trigonal Be₄GeTe₅ (P3m1, no. 156)
functional: r²SCAN+rVV10
crystal density: 5.29 g/cm^3
E_hull (compound itself excluded from the hull): 31 meV/atom
cohesive energy: 3.56 eV atom⁻¹

tetragonal Al₅Pb₂Te₂ (P4/m, no. 83)
functional: r²SCAN+rVV10
crystal density: 6.04 g/cm^3
E_hull (compound itself excluded from the hull): 176 meV/atom
cohesive energy: 3.36 eV atom⁻¹
DOS at E_F: 0.30 per eV per atom

orthorhombic Y₂SnTe₇ (Cmmm, no. 65)
functional: optB86b-vdW
crystal density: 6.40 g/cm^3
E_hull (compound itself excluded from the hull): 46 meV/atom
DOS at E_F: 0.33 per eV per atom

monoclinic AuAsTe (C2/c, no. 15)
functional: r²SCAN+rVV10
crystal density: 8.86 g/cm^3
E_hull (compound itself excluded from the hull): 3 meV/atom
cohesive energy: 3.15 eV atom⁻¹

cubic SrCaAlVO₆ (F-43m, no. 216)
functional: DFT (r2SCAN)
crystal density: 4.71 g/cm^3
E_hull (compound itself excluded from the hull): 84 meV/atom
cohesive energy: 6.02 eV atom⁻¹

rhombohedral MgCu₄P₂ (R-3m, no. 166)
functional: DFT (r2SCAN)
crystal density: 5.94 g/cm^3
E_hull (compound itself excluded from the hull): 66 meV/atom
cohesive energy: 3.65 eV atom⁻¹
DOS at E_F: 0.14 per eV per atom

orthorhombic PtSnS (Pca2₁, no. 29)
functional: DFT (r2SCAN)
crystal density: 9.82 g/cm^3
E_hull (compound itself excluded from the hull): -100 meV/atom
cohesive energy: 4.63 eV atom⁻¹
measured: PtSnS (orthorhombic): density = 10.06 g/cm³ (X-ray density)

orthorhombic Ca₂FeOsO₆ (Cmc2₁, no. 36)
functional: r²SCAN+U
crystal density: 6.14 g/cm^3

orthorhombic CaTiNiPtBi₂ (I2₁2₁2₁, no. 24)
functional: DFT (r2SCAN)
crystal density: 9.64 g/cm^3
E_hull (compound itself excluded from the hull): 90 meV/atom
cohesive energy: 4.22 eV atom⁻¹

rhombohedral AuTaO₃ (R3c, no. 161)
functional: r²SCAN+rVV10
crystal density: 11.71 g/cm^3
E_hull (compound itself excluded from the hull): 301 meV/atom
cohesive energy: 6.06 eV atom⁻¹

rhombohedral HgGa₂Al₂ (R-3m, no. 166)
functional: r²SCAN+rVV10
crystal density: 7.09 g/cm^3
E_hull (compound itself excluded from the hull): 122 meV/atom
cohesive energy: 2.74 eV atom⁻¹
DOS at E_F: 0.37 per eV per atom

monoclinic KVTeO₆ (Cc, no. 9)
functional: r²SCAN+U
crystal density: 4.18 g/cm^3
E_hull (compound itself excluded from the hull): 8 meV/atom